Calculations on a missing O atom adjacent to Mg on the Hf site (v(O)–Mg(Hf)) in HfO2 [Pca21] with DFT-HSE06 (remark: the host may rearrange around Mg_Hf–v_O(+2)) yield a spin magnetic moment in the +2 charge state of 0 μB.
Calculations on Mg on the Ga site adjacent to Ca on the Ga site (Mg(Ga)–Ca(Ga)) in monoclinic Ga2O3 with DFT-HSE06 (remark: the host may rearrange around Ca_Ga–Mg_Ga(+1)) yield a spin magnetic moment in the +1 charge state of 1 μB.